{"formula": "TiSi2", "sg": "Cmcm", "case": "added In atom, having taken the site of one Si, which it pushed off", "xc": "DFT-r2SCAN", "μ(In) [μB]": 0, "trace of the relaxation volume tensor [Å3]": 30.3, "shortest In-Si interatomic distance [angstrom]": 2.55, "shortest In-Ti interatomic distance [angstrom]": 2.75}